Mn2Ga2S5 (P-3m1), FM state | r2SCAN-L (remark: doubtful: it includes the strain energy of another functional's geometry) | enthalpy of formation -0.82 eV per atom
Ti2Ta2W2C3 (C2/m) | r2SCAN-L (remark: doubtful: it includes the strain energy of another functional's geometry) | enthalpy of formation -0.56 eV per atom
Pb3ZnSe2Te2 (Pmm2) | DFT-PBEsol | enthalpy of formation -0.39 eV per atom
ZrTaNbSb (I4/mmm) | r2SCAN+D3(BJ)-ATM | enthalpy of formation -0.29 eV per atom
NbCr3C4 (Fmm2) | PET-OMat-S (machine-learned potential) | enthalpy of formation -0.03 eV per atom
VMo5ZrN7 (R3m) | MACE-MPA-0 (machine-learned potential) | enthalpy of formation -0.44 eV per atom
TiZrPtS6 (P3m1) | r2SCAN+D3(BJ) (remark: doubtful: it includes the strain energy of another functional's geometry) | enthalpy of formation -1.31 eV per atom
Hf3Pt (Pm-3n) | DFT (r2SCAN) | enthalpy of formation -0.58 eV per atom
Sn3Ge (I-42d) | AM05 | enthalpy of formation 0.06 eV per atom
Fe2GaSi (P4/mmm) | DFT-PBEsol | enthalpy of formation -0.41 eV per atom
Hf2NbSe2Te4 (P3m1) | revTPSS (remark: doubtful: it includes the strain energy of another functional's geometry) | enthalpy of formation -0.88 eV per atom
GdBiSO2 (Cm) | DFT (r2SCAN) (remark: doubtful: it includes the strain energy of another functional's geometry) | enthalpy of formation -1.97 eV per atom